MACE-MPA-0 (machine-learned potential) gives hexagonal La₂Pt₈NiPd [P6₃/mmc, #194] a G_H of 63.65 GPa, a Hill-averaged Young's modulus of 170.1 GPa, a highest phonon frequency at q = 0 for the cell used in the calculation of 249.4 1/cm, an energy per atom referenced to the P6̄m2 atomic arrangement of -0.320 meV per atom, a Voigt-Reuss-Hill Poisson ratio ν_VRH of 0.336 and a polycrystalline longitudinal elastic wave velocity v_l of 4.165 km s⁻¹.